First-principles data

WC run on Hf2 N2 O1 (space group C2/m) (remark: doubtful: it includes the strain energy of another functional's geometry) finished: energy relative to the C2/c structure = -15.97 meV/atom